Calculated properties

Within DD-PBE0, interstitial H in non-crystalline InGaZnO₄ (sample #6, 168 atoms) (remark: a learned potential made the glass; the activation energy is too high, to judge by measurements) is found to have a percolation barrier for migration, referenced to the deepest site, charge +1 of 1.39 eV.